{"compound": "NaCo(SO4)2", "space_group": "C2/m, no. 12", "method": "HSE06 hybrid DFT", "theoretical min. direct gap [eV]": 2.28}
{"compound": "Hf3PtCu2Zn3", "space_group": "P-62m", "method": "r2SCAN meta-GGA", "absorptive part of the interband relative permittivity at 0.5 eV": 75, "absorptive part of the interband relative permittivity at 0.75 eV": 46, "absorptive part of the interband relative permittivity at 1 eV": 25, "absorptive part of the interband relative permittivity at 1.25 eV": 17, "absorptive part of the interband relative permittivity at 1.5 eV": 15, "absorptive part of the interband relative permittivity at 2 eV": 29}
{"compound": "BaZrIr", "space_group": "P4/nmm, no. 129", "method": "r2SCAN meta-GGA", "bare conduction-electron plasma energy E_p [eV]": 2.96, "smallest eigenvalue of the unscreened plasma frequency tensor [eV]": 2.46, "lowest-energy plasmon [eV]": 11.20, "solar absorptance at zero transmittance [%]": 53, "visible light transmittance of a 10 nm film [%]": 36, "width of the hyperbolic region [eV]": 0.00}
{"compound": "Na5FeCl8", "space_group": "Cmmm, no. 65", "method": "r2SCAN+U+rVV10", "VB1–VB2 splitting in the spin channel of the VBM [eV]": 0.09}
{"compound": "AuTeBr8", "space_group": "P-1, no. 2", "method": "r2SCAN+rVV10", "DOS effective mass m_d* of the conduction band [m₀]": 3.3, "effective DOS N_c (T = 300 K) [cm⁻³]": 1.5e+20, "energy separation to the next conduction band [eV]": 0.05, "effective mass (holes) [m₀]": 10, "hole density-of-states effective mass [m₀]": 6.5, "valence band effective density of states N_v at 300 K [cm⁻³]": 4.1e+20}
{"compound": "hexagonal YMnO3", "space_group": "P63cm, no. 185", "method": "r2SCAN+U", "average Bader charge of Y [e]": 2.24, "average Bader charge of Mn [e]": 1.79, "average Bader charge of O [e]": -1.35}
{"compound": "La2Ir3AgGe4", "space_group": "P-4m2", "method": "r2SCAN meta-GGA", "absorptive part of the interband relative permittivity at 0.5 eV": 67, "absorptive part of the interband relative permittivity at 0.75 eV": 65, "absorptive part of the interband relative permittivity at 1 eV": 40, "absorptive part of the interband relative permittivity at 1.25 eV": 30, "absorptive part of the interband relative permittivity at 1.5 eV": 19, "absorptive part of the interband relative permittivity at 2 eV": 11}
{"compound": "Cs2Pu2Cl7", "space_group": "Cmmm, no. 65", "method": "r2SCAN+U", "density of states at the Fermi energy [per eV per atom]": 0.76}
{"compound": "Y5HfZn6", "space_group": "Immm, no. 71", "method": "r2SCAN meta-GGA", "elastic modulus c11 [GPa]": 137, "elastic modulus c12 [GPa]": 55.6, "elastic modulus c13 [GPa]": 27.9, "elastic modulus c22 [GPa]": 112, "elastic modulus c23 [GPa]": 49.7, "elastic modulus c33 [GPa]": 138}
{"compound": "LaAs2", "space_group": "I41/amd, no. 141", "method": "r2SCAN meta-GGA", "average Bader volume per La atom [Å3]": 21.7, "average Bader volume per As atom [Å3]": 26.3}
{"compound": "ScTiCo2", "space_group": "P4/mmm, no. 123", "method": "r2SCAN meta-GGA", "abs(C_Q) for Ti [MHz]": 4.43, "frequency of the uppermost Ti NQR line [MHz]": 0.950, "V_zz(Co) [×10²¹ V/m²]": 0.26, "Co-site field-gradient asymmetry parameter": 0.93, "abs(C_Q) for Co [MHz]": 2.65, "frequency of the uppermost Co NQR line [MHz]": 0.516}
{"compound": "Hf2Al3Ge3", "space_group": "P-4m2, no. 115", "method": "r2SCAN meta-GGA", "density of states at the Fermi energy [per eV per atom]": 0.40}
{"compound": "Er2FeGa8", "space_group": "P4/mmm, no. 123", "method": "r2SCAN meta-GGA", "average Bader volume per Er atom [Å3]": 15.4, "average Bader volume per Fe atom [Å3]": 13.5, "average Bader volume per Ga atom [Å3]": 18.7}
{"compound": "VO2", "space_group": "P-1", "method": "r2SCAN+U", "net magnetization [μB/atom]": 0.00}
{"compound": "C12H22O4Pb", "space_group": "P-1, no. 2", "method": "HSE06 hybrid DFT", "theoretical E_gap [eV]": 5.58}
{"compound": "KNa2P3O6N3H3·2H2O", "space_group": "P-1, no. 2", "method": "r2SCAN meta-GGA", "m_e* along c [m₀]": 0.50, "m_e* at 10° from the (100) plane normal [m₀]": 0.53, "electron effective mass m_e* (16° off the b-axis) [m₀]": 0.55}
{"compound": "Ba5Nb2O10", "space_group": "Cmc21, no. 36", "method": "r2SCAN shifted to the HSE06 gap", "RI (long-wavelength limit)": 2.00, "electronic contribution to the dielectric constant": 4.02, "refractive index at 589 nm": 2.05, "zero-frequency electronic birefringence Δn(0)": 0.021, "birefringence at 589 nm": 0.023, "Abbe number V_d": 31}
{"compound": "C14H9MnO7", "space_group": "P-1, no. 2", "method": "r2SCAN+rVV10", "cell volume per atom [Å³ per atom]": 11.1}
{"compound": "ZrNb4Ir5", "space_group": "P4/mmm, no. 123", "method": "r2SCAN meta-GGA", "volume-specific absorption cross-section σ_abs/V of a small sphere in H₂O (400–700 nm) [μm²/μm³]": 7.9, "volume-specific absorption cross-section σ_abs/V of a small sphere in H₂O (700–1350 nm) [μm²/μm³]": 7.0}
{"compound": "RbBaPSe4", "space_group": "P21/m, no. 11", "method": "r2SCAN + SOC", "r2SCAN band gap with spin-orbit coupling [eV]": 1.75}
{"compound": "Mg4Zn3Ga4", "space_group": "P2/m", "method": "r2SCAN meta-GGA", "resistivity × MFP, worst axis [×10⁻¹⁶ Ω m²]": 16.3}
{"compound": "Ca2CoZnC", "space_group": "P4/mmm, no. 123", "method": "r2SCAN meta-GGA", "absorptive part of the interband relative permittivity at 3 eV": 7.4, "absorptive part of the interband relative permittivity at 5 eV": 3.5}
{"compound": "PaF5", "space_group": "I4/m, no. 87", "method": "r2SCAN+rVV10", "∂E_g/∂p [meV/GPa]": -17.5, "theoretical slope of E_g versus the natural logarithm of volume [eV]": 0.41, "theoretical direct band gap deformation potential ∂E_g,dir/∂ln V [eV]": 0.33, "K [GPa]": 23.7}
{"compound": "NdS", "space_group": "Fm-3m, no. 225", "method": "r2SCAN meta-GGA", "reflectivity (450 nm) [%]": 35, "reflectivity (550 nm) [%]": 79, "reflectivity (633 nm) [%]": 88, "reflectivity (650 nm) [%]": 89}